* intermetallic Ag3Au2Zn2 [No. 71]: r2SCAN ρλ along the worst axis 11.2 ×10⁻¹⁶ Ω m²
* Y2Pd4Ga3Ge (yttrium palladium gallium germanide) [No. 115]: r2SCAN ρλ along the worst axis 51.6 ×10⁻¹⁶ Ω m²